First-principles data

Calculations on the reaction CH3CH2OH* + O* → CH3CH2O* + OH* on Mo(110) precovered with 10.7 O per nm² (1.12 nm² cell) with r2SCAN+rVV10//rev-vdW-DF2 (remark: not checked against measurements; the layer has a lower arrangement that the search missed) yield a surface reaction energy ΔE, each adsorbate in its own cell of -0.74 eV.